Calculated properties

SiH3SiH2_ad on the Si termination of tetragonal MoSi2(112) already bearing F adatoms at an areal density of 16.9 nm⁻², periodic surface cell of 1.24 square nanometres
functional: rev-vdW-DF2
remark: the surface itself rearranges; the layer rearranges into a higher form than its reference, and a lower one may exist; the layer has a lower arrangement that the search missed; may include a further rebuilding of the surface
shortest bond from adsorbate Si to surface Si: 2.42 Å
Si-H bond length of the adsorbed species: 1.49 Å
Si-Si bond length of the adsorbed species: 2.36 Å